When HfTi<sub>2</sub>Mo<sub>9</sub> in Immm, No. 71 is calculated with DFT-HSE06, the calculated band-gap energy is 0.00 eV.

We ran DFT-PBEsol on a film with its surfaces parallel to the (10-10) planes of MgZn<sub>2</sub>O<sub>3</sub> (slab thickness ca. 10 Å, Miller indices {211} in the underlying cubic lattice, Cu substitution at the outermost Zn positions) and found that its calculated band-gap energy is 0.00 eV.